DFT results

formula  space group  system  method  result
GdV4Mn3O12  Im-3  neutral Gd-on-Mn antisite, 40-atom cell  PBEsol  density of states within about 0.4 eV of the Fermi level 0.762 states/eV per atom; spin polarisation near the Fermi level 5.50 %; net spin moment of the cell 54.7 μB; largest spin moment on one atom 6.875 μB
CaNiSb2  P4/nmm  -  HSE03  density of states within about 0.4 eV of the Fermi level 0.451 states/eV per atom
Mg4Zr5  I4/mmm  neutral Zr-on-Mg antisite, 27-atom cell  r2SCAN+rVV10+SOC  density of states within about 0.4 eV of the Fermi level 0.968 states/eV per atom
Hf3TiSe6Te2  P2/m  I substituting for Se (next to 3 Hf), 1 in 24  r2SCAN  density of states within about 0.4 eV of the Fermi level 0.331 states/eV per atom
ordered Zr0.5Ti0.5N  P4mm  nitrogen-site carbon (CN) (site 1 of 8), 12.5% C  r2SCAN  density of states within about 0.4 eV of the Fermi level 0.397 states/eV per atom
AuRhSr4  P4/mmm  -  LAK  density of states within about 0.4 eV of the Fermi level 0.370 states/eV per atom
Al4Co2TaTi  Pmm2  tantalum-site molybdenum (MoTa), 1 in 4  HISS+SOC  density of states within about 0.4 eV of the Fermi level 0.208 states/eV per atom
HfNbO8V2  Cm  vanadium-site chromium (Cr(V)) (6-fold site), 1 in 6  r2SCAN+rVV10  density of states within about 0.4 eV of the Fermi level 0.094 states/eV per atom; spin polarisation near the Fermi level 99.96 %; net spin moment of the cell 10 μB; largest spin moment on one atom 2.476 μB